## AgIn₄ (I4/mmm), neutral carbon interstitial (Cᵢ), supercell of 25 atoms
r²SCAN results
maximum host-atom displacement Δr_max: 0.197 Å

## Fe6AlGe (P4/mmm)
r²SCAN results
electronic density of states near the Fermi level (within about 0.4 eV): 0.459 states/eV per atom
spin polarization around the Fermi energy: -11.16 %
maximum atom-resolved spin moment: 2.644 μ_B

## MgPbSn4Se6 (P2/m), neutral O interstitial, 24-atom cell, from the pure elements
SevenNet-0 (machine-learned potential) results
defect formation enthalpy ΔH_f: -0.81 eV

## (1 1 0) Y₃Cu₄Zn₂ surface (C2/m), 15.5 Å thick film
PBEsol results
surface energy per unit area: 1.29 J m⁻²

## (1 1 0) Cs₃H₂F surface (I4/mmm), 6.1 Å thick film
WC results
remark: doubtful: it includes the strain energy of another functional's geometry
surface energy per unit area: 0.09 J m⁻²

## Mg₂SbAsTe₄Br₂ (Cm)
HSE06 results
average distance between Sb and its 5 nearest neighbours: 3.049 Å
average distance between As and its 5 nearest neighbours: 2.912 Å

## TaRe₃S₄Te₄ (R3m), arsenic incorporated on the tellurium sublattice (As_Te) (next to 3 Re), substitution level 1/16
LDA results
electronic density of states near the Fermi level (within about 0.4 eV): 0.410 states/eV per atom

## Pd₂Ni₂GeSi (P4mm), neutral antisite germanium on the palladium sublattice (Ge_Pd) (next to 4 Ge, 4 Ni, 4 Pd and 1 Si), supercell of 24 atoms
r²SCAN results
average displacement of first-nearest-neighbor atoms away from the defect site: 0.045 Å
maximum host-atom displacement Δr_max: 0.272 Å

## TaPt (Pmma)
HSEsol results
electronic density of states near the Fermi level (within about 0.4 eV): 0.612 states/eV per atom

## ordered Ba₀.₇₅Sr₀.₂₅O (Amm2)
evGW0@r2SCAN results
computed electronic band gap: 3.05 eV

## Ca₃Hf₂SnN₆ (C2/m)
PBEsol results
conduction-band effective mass: 0.36 m0

## (1 0 0) LaNiSiN surface (P4/nmm), 9.5 Å thick film
PBEsol results
surface energy per unit area: 1.66 J m⁻²

## (1 1 0) Ti₁₃Ni₂ surface (P-1), 8.3 Å thick film
r²SCAN results
E_vac − E_F: 3.62 eV

## AuAg₃In (R3m), zinc incorporated on the indium sublattice (Zn_In), substitution level 1/7
PBEsol results
electronic density of states near the Fermi level (within about 0.4 eV): 0.310 states/eV per atom

## beta-germanium nitride, lithium incorporated on the germanium sublattice (Li_Ge), substitution level 1/18
DD-RSH-CAM results
computed energy gap between occupied and unoccupied states: 2.265 eV
cell spin magnetic moment: 3 μ_B
maximum atom-resolved spin moment: 0.678 μ_B

## 2H-vanadium diselenide, free-standing 2D crystal, layer count 1
HSE06+D3(BJ) results
total magnetic moment per atom: 0.33 μB per atom

## Zr2TiRh3 (Immm), (001) surface, 21.9 Å film
r2SCAN+SOC results
remark: doubtful: it includes the strain energy of another functional's geometry
surface energy per unit area: 1.61 J m⁻²

## CaUO4 (R-3m)
HSE06 results
computed electronic band gap: 3.80 eV

## BaSrTl₂I₆ (R3), neutral antisite barium on the thallium sublattice (Ba_Tl) (site 2 of 2), supercell of 30 atoms
HSE06 results
average displacement of first-nearest-neighbor atoms away from the defect site: -0.112 Å
maximum host-atom displacement Δr_max: 1.043 Å

## VMoSi2Ge2 (Aem2)
PET-OMat-S (machine-learned potential) results
bulk modulus B: 162 GPa

## Pb3TeO4I2 (C2), neutral O vacancy, 30-atom cell, from the pure elements
r²SCAN results
defect formation enthalpy ΔH_f: 3.09 eV

## Ga2AlPAs2 (P3m1), neutral Ga vacancy (site 1 of 4), 48-atom cell
M08-HX results
remark: doubtful: the moment doesn't fit the electron count, so bands are partly filled on this k-mesh
computed widest DOS gap near the Fermi level E_F: 0.945 eV
computed energy gap between occupied and unoccupied states: 0.000 eV
cell spin magnetic moment: 1.5 μ_B
maximum atom-resolved spin moment: 0.352 μ_B

## (1 1 0) ordered Cd₀.₅Hg₀.₅Te surface (I-42d), 11.5 Å thick film
HSE06 results
ionisation energy: 5.50 eV

## Rb₄K₂AsBi (P3m1)
r2SCAN+rVV10 results
remark: doubtful: it includes the strain energy of another functional's geometry
formation energy per atom: -0.43 eV per atom